{"formula": "(0001)-oriented LaF3 surface", "case": "ligand transfer F* + BCl3 → Cl* + BFCl2, which hands Cl to a top La atom (originally bonded to 9 F; already with 1 Cl in place of as many F), 1.33 nm² cell", "xc": "ωB97M-V//r²SCAN+rVV10", "remark": "not checked against measurements; other bonds change too", "reaction energy (from the most strongly bound state found to the separated products) [eV]": 1.30}
{"formula": "MgF2(110)", "case": "ligand transfer F* + GeCl4 → Cl* + GeFCl3, which hands Cl to a top Mg atom (originally bonded to 5 F), 1.58 nm² cell", "xc": "RPBE//r²SCAN+rVV10", "remark": "not checked against measurements; the ligand ends on another atom", "reaction energy (from the separated reactants to the separated products) [eV]": 0.62}
{"formula": "non-crystalline SnO2", "case": "reaction Sn-O + NH3 → Sn-NH2 + H-O of one molecule with one Sn-O bond, at one 2.06 Å bond picked as typical, with the attacked Sn bonded to 5 O, and the leaving O to 3 Sn at angles of 119° and 131° to the bond", "xc": "PBE0-D3(BJ) on r²SCAN+rVV10 geometries", "remark": "the same calculation in r2SCAN+rVV10 missed its lab check on reaction energies; a learned potential made the glass; other bonds change too; the search is unsure in glasses with a metal", "reaction energy (from the free gas and the empty glass, negative if favourable) [eV]": 1.95}
{"formula": "dissociation of adsorbed SiH3CH3 into adsorbed CH3 and SiH3 on the Si-terminated (111) surface of C54 TiSi2 carrying 3.7 N(CH3)2 per nm²", "case": "1.36 nm² cell", "xc": "rev-vdW-DF2", "remark": "not checked against measurements", "reaction energy (each species adsorbed separately) [eV]": 0.41}
{"formula": "loss of one H atom from adsorbed CH3CH2CH2CH2 to the surface, forming CH3CH2CH2CH* and H*, on Al-terminated Ni2Al3(10-11)", "xc": "optB88-vdW//rev-vdW-DF2", "remark": "not checked against measurements", "reaction energy (each species adsorbed separately) [eV]": -0.06}
{"formula": "(110) surface of tungsten carrying 0.9 Br per nm² on the terrace", "case": "etch step *WBr4 + *Br → WBr5(g) (the W is an adatom, and takes Br from the terrace), 1.13 nm² cell", "xc": "r²SCAN+rVV10", "remark": "not checked against measurements; the open-shell product is less sure", "reaction energy (to the separated products) [eV]": 7.89}
{"formula": "hydroxylated α-Al2O3(0001) surface (15.3 bridging OH nm⁻²)", "case": "reaction O-H* + O-TiCl3* → (O)2TiCl2* + HCl (later ligand exchange; following O-H* + TiCl4 → O-TiCl3* + HCl; the grafted Ti is bonded to one O and two OH of the surface), 1.37 nm² cell", "xc": "r²SCAN+rVV10", "remark": "not checked against measurements", "reaction energy (to the separated products, at the best site found) [eV]": 1.14}
{"formula": "a-SiO2 with 4.1 surface OH sites per nm²", "case": "etch step (*O)SiF3 + HCl(g) + NH3(g) → *OH + NH3(g) + SiClF3(g) (HCl breaking the last Si-O back bond, with NH3 as the proton's relay; once the site has reacted with 2 HF), at the Si that starts bonded to F at 1.56, F at 1.57, F at 1.57 and O at 1.60 Å, whose 1.60 Å bond breaks, 1.45 nm² cell", "xc": "rev-vdW-DF2//r²SCAN+rVV10", "remark": "not checked against measurements; one patch of a glass that a learned potential made; one site of one small amorphous model; the surface is metastable, as it has a lower form", "reaction energy (from the separated reactants to the separated products) [eV]": 0.25}
{"formula": "otherwise uncovered (10-10) surface of GaN", "case": "reaction CH3* + H* → CH4(g) (recombinative desorption) at two bonded surface atoms (In-CH3 and N-H), 1.32 nm² cell", "xc": "HSE06-D3(BJ)//r²SCAN+rVV10", "remark": "not checked against measurements", "reaction energy (to the separated products) [eV]": 2.02, "reaction energy (to the adsorbed products, before desorption) [eV]": 1.69, "desorption energy of the gaseous product [eV]": 0.33}
{"formula": "Ni(tmeda)Cl2* + B* → Ni(tmeda)Cl* + BCl* on the Ni(111) surface", "case": "tmeda: tetramethylethylenediamine", "xc": "rev-vdW-DF2", "remark": "this method puts whole depositions too far uphill", "reaction energy (each species adsorbed separately) [eV]": -1.59}
{"formula": "reaction MoH2Cp2* + H* → MoHCp2* + H2* on Mo(111)", "xc": "RPBE//rev-vdW-DF2", "remark": "this method puts whole depositions too far uphill; an adsorbate's ring lies on the surface, and has nearly left its metal", "reaction energy (each species adsorbed separately) [eV]": 0.67}
{"formula": "otherwise clean InAs(110)", "case": "reaction SiH3* → SiH2* + H* (decomposition of an adsorbed fragment; the group's H moves to a surface In atom that is two bonds from its site, and its Si atom bonds to a surface As atom that is bonded to its site) at two bonded surface atoms (In-SiH3 and As-H), 1.57 nm² cell", "xc": "rev-vdW-DF2//r²SCAN+rVV10", "remark": "not checked against measurements", "reaction energy [eV]": 0.94, "reaction energy (to the product, at the best site found) [eV]": 0.69}
{"formula": "CHCC(ads) → CH(ads) + C2(ads) on ε-TaN(10-11) (N termination)", "xc": "RPBE//rev-vdW-DF2", "remark": "not checked against measurements", "reaction energy (each species adsorbed separately) [eV]": -0.65}
{"formula": "the reaction HfH(NH2)CpCl* → HfHCpCl* + NH2* on Hf/N-terminated HfN(100)", "xc": "optB88-vdW//rev-vdW-DF2", "remark": "this method puts whole depositions too far uphill", "reaction energy (each species adsorbed separately) [eV]": 0.72}
{"formula": "otherwise H-terminated Ge(110)", "case": "reaction I* + H* → HI(g) (recombinative desorption) at two bonded surface atoms (Ge-I and Ge-H), 1.36 nm² cell", "xc": "HSE06-D3(BJ)//r²SCAN+rVV10 with a CCSD(T) cluster correction", "remark": "not checked against measurements", "reaction energy (to the separated products) [eV]": 2.50, "reaction energy (to the adsorbed products, before desorption) [eV]": 2.05, "desorption energy of the gaseous product [eV]": 0.44}
{"formula": "reaction IrCp(CO)2* → Ir(cyclo[CCHCHCHCH])(CO)2* + H* on Ir(100)", "xc": "RPBE//rev-vdW-DF2", "remark": "this method puts whole depositions too far uphill; an adsorbate's ring lies on the surface, and has nearly left its metal", "reaction energy (each species adsorbed separately) [eV]": -0.56}